Calculated properties

Crystal, Symmetry, Case, Functional, Remark, Result
Ce₂YScO₆, P3m1, shear strain of +3% between the [0001] and [11̄00] directions, MACE-MPA-0 (machine-learned potential), -, energy relative to the unstrained cell 2.588 meV/atom; shear stress 2.001 GPa
KFeSe₂, C2/c, (001) plane strained biaxially by +1.5%, LDA, doubtful, mean electron mass 2.45 electron masses
AuAlTi2O6, Pmm2, at 10 GPa, PBE, doubtful, mean electron mass 1.54 electron masses
cubic sodium selenoantimonate, -, (001) plane strained biaxially by -1%, HSE03, -, theoretical band gap 1.6 eV